DFT results

Ge2NiPd (Pmn2_1, No. 31), (100)-oriented surface, 5.3 Å film; PBE; density of states within about 0.2 eV of the Fermi level: 0.445 states/eV per atom
SiGe (Pm), Al substituting for Si (next to 4 Ge), 1 in 16; PBE; lattice constant a: 6.557 Å; lattice constant b: 3.940 Å; lattice constant c: 6.873 Å; mean distance from the doped site to its 4 nearest neighbours: 2.473 Å; change in volume per atom: 0.626 %
AlAs2GaIn2P2 (C2, No. 5); r2SCAN+D3(BJ) (remark: doubtful: it includes the strain energy of another functional's geometry); energy of mixing from InGaPAs and InAlPAs in the I212121 structure: 1.101 meV/atom
Al4S2SeTe, neutral missing tellurium atom (v_{Te}) in a sheet, 32-atom cell; r2SCAN; height between the outermost atoms: 5.227 Å; mean outward shift of the defect site's first shell of neighbours: -0.297 Å; largest shift of a host atom: 0.454 Å